Calculated properties

Compound	Symmetry	Case	Theory	Remark	Result
Cu5In3O4	Cm	pressure: 3 GPa	DFT-PBEsol	doubtful	mean density of states in a window of roughly ±0.4 eV centred on EF 0.189 states/eV per atom
Mo3RuSi8	Cmmm	-	DFT-PBE	-	mean density of states in a window of roughly ±0.4 eV centred on EF 0.335 states/eV per atom
CN2Ta3	Pmm2	-2.4% [100] uniaxial strain, lateral dimensions fixed	PW91	-	mean density of states in a window of roughly ±0.4 eV centred on EF 0.239 states/eV per atom
CoIr3	Cmmm	-	DFT-PBE	-	mean density of states in a window of roughly ±0.4 eV centred on EF 1.158 states/eV per atom; highest spin moment of any atom 1.400 μ_B
Ru2CoPtSi8	P2/m	-	DFT (LDA)	-	mean density of states in a window of roughly ±0.4 eV centred on EF 0.409 states/eV per atom
MoN2W	Cc	-3% equibiaxial strain in (001)	DFT-r2SCAN	-	mean density of states in a window of roughly ±0.4 eV centred on EF 0.387 states/eV per atom; mean in-plane stress σ∥ (positive = tensile) -18.04 GPa
O8W3Zr	P2/m	-	WC	-	mean density of states in a window of roughly ±0.4 eV centred on EF 0.402 states/eV per atom
molybdenum diboride (MoB2)	P6_3/mmc	pressure: 4 GPa	DFT-PBEsol	-	mean density of states in a window of roughly ±0.4 eV centred on EF 0.278 states/eV per atom
CNb3S2	P-3m1	pressure: 9 GPa	DFT-PBE	-	mean density of states in a window of roughly ±0.4 eV centred on EF 0.666 states/eV per atom
Ge4Ni3Pt	P2_1/m	-	DFT-r2SCAN	-	mean density of states in a window of roughly ±0.4 eV centred on EF 0.319 states/eV per atom
CoNi3Si2	Pmc2_1	+4.5% shear, axes [100] and [010]	DFT-PBEsol	-	mean density of states in a window of roughly ±0.4 eV centred on EF 0.530 states/eV per atom; total energy per atom referenced to zero strain 6.089 meV per atom; shear stress σs 4.042 GPa
FeZn13	C2/m	+1.5% biaxial strain in the (001) plane	AM05	-	mean density of states in a window of roughly ±0.4 eV centred on EF 0.298 states/eV per atom
CdCu5O6	Cm	-	SCAN	-	mean density of states in a window of roughly ±0.4 eV centred on EF 0.862 states/eV per atom
Co3FeS8	R-3	+1% equibiaxial strain in (0001)	DFT (LDA)	-	mean density of states in a window of roughly ±0.4 eV centred on EF 0.545 states/eV per atom; electron spin polarization in an energy window around EF 32.17 %; highest spin moment of any atom 0.732 μ_B
Al8Cu3Ir	C222	-	SCAN	-	mean density of states in a window of roughly ±0.4 eV centred on EF 0.356 states/eV per atom
SnSi7C4Ge4	P3m1	at 10 GPa	GFN1-xTB (tight binding)	doubtful: the cells may differ in a second way, such as a distortion that only some of them made, so their differences needn't come from the stated change	mean density of states in a window of roughly ±0.4 eV centred on EF 0.265 states/eV per atom
CN7Ti8	Cmmm	(001) plane strained biaxially by +3%, remaining dimensions unchanged	DFT-PBEsol	-	mean density of states in a window of roughly ±0.4 eV centred on EF 0.424 states/eV per atom
CoTe2	Pa-3	-	DFT-PBEsol	-	mean density of states in a window of roughly ±0.4 eV centred on EF 0.674 states/eV per atom
CInMn3	Pm-3m	moments aligned ferromagnetically	DFT-PBEsol	-	mean density of states in a window of roughly ±0.4 eV centred on EF 0.941 states/eV per atom; electron spin polarization in an energy window around EF -29.95 %; highest spin moment of any atom 1.474 μ_B
CSi5	C2/m	-	DFT (LDA)	-	mean density of states in a window of roughly ±0.4 eV centred on EF 0.126 states/eV per atom
Mn2PtGa	Pmmm	-2% uniaxial strain along [010]	DFT-PBEsol	-	mean density of states in a window of roughly ±0.4 eV centred on EF 0.766 states/eV per atom; highest spin moment of any atom 3.063 μ_B; total energy per atom referenced to zero strain 2.336 meV per atom; longitudinal stress in uniaxial tension (+) or compression (−) -2.677 GPa
AuCu9In2	Cmmm	pressure: 6 GPa	DFT-r2SCAN	-	mean density of states in a window of roughly ±0.4 eV centred on EF 0.294 states/eV per atom
Si3Ti3V2	P6_3/mcm	-3% equibiaxial strain in (10-10)	DFT-r2SCAN	-	mean density of states in a window of roughly ±0.4 eV centred on EF 0.586 states/eV per atom; total energy per atom referenced to zero strain 29.64 meV per atom; mean in-plane stress σ∥ (positive = tensile) -11.62 GPa
InLi7O4	Pmmm	-	DFT-PBE	-	mean density of states in a window of roughly ±0.4 eV centred on EF 0.227 states/eV per atom
VSnTe4	P2/m	-	rev-vdW-DF2	-	mean density of states in a window of roughly ±0.4 eV centred on EF 0.676 states/eV per atom; highest spin moment of any atom 0.985 μ_B
IrO4W	Pmmm	+0.5% uniaxial strain parallel to [100]	vdW-DF-cx	-	mean density of states in a window of roughly ±0.4 eV centred on EF 0.476 states/eV per atom
Al5V2	P4/mbm	-	rev-vdW-DF2	-	mean density of states in a window of roughly ±0.4 eV centred on EF 0.583 states/eV per atom
WSiC2	P3m1	P3m1 order with 12% unlike pairs	DFT-PBEsol	-	mean density of states in a window of roughly ±0.4 eV centred on EF 0.339 states/eV per atom; energy difference ΔE with respect to the P63mc ordered configuration -134.9 meV per atom
B2 AuCd	Pm-3m	-	DFT-PBE	-	mean density of states in a window of roughly ±0.4 eV centred on EF 0.246 states/eV per atom; maximum zone-centre phonon frequency ω_max of the modelled cell 135.5 cm-1
Co9MoTa2	R-3m	+1.6% uniaxial strain parallel to [0001]	DFT-r2SCAN	-	mean density of states in a window of roughly ±0.4 eV centred on EF 0.843 states/eV per atom
FeGe2Mn	P6/mmm	+1% equibiaxial strain in (0001)	DFT-PBE	-	mean density of states in a window of roughly ±0.4 eV centred on EF 0.837 states/eV per atom; electron spin polarization in an energy window around EF -19.19 %; highest spin moment of any atom 1.722 μ_B
IrO8Ru3	Cmmm	-	DFT-PBE	-	mean density of states in a window of roughly ±0.4 eV centred on EF 0.579 states/eV per atom; GH 100.1 GPa; Young's modulus (Voigt–Reuss–Hill average) 266.2 GPa; Poisson's ratio (Voigt–Reuss–Hill average) 0.330; longitudinal wave velocity of the polycrystalline aggregate 6.997 km s⁻¹; transverse elastic wave velocity in the polycrystal 3.527 km s⁻¹